Simulation summary

1. ordered Sn0.125Ge0.875Te [R3m, no. 160]: r²SCAN+rVV10 formation energy from the elements -0.07 eV/atom